DFT results

When thermal ALD of CoSi on Co/Si-terminated CoSi(100) from CoCl2, then SiH4 (doses: 10 Pa for 2 s then 100 Pa for 10 s, with 5 s purges) is calculated with a mean-field microkinetic model on rev-vdW-DF2 (worse than guessing on published processes) (remark: this model missed its lab check; growth from the precursor alone may be false; some by-products' volatility is assumed; self-limited growth, off the film's composition; growth may be false, as a reactant would probably just condense), the net Co growth per cycle (200 °C) is 10 atoms/nm² and the net Si growth per cycle (200 °C) is 20 atoms/nm².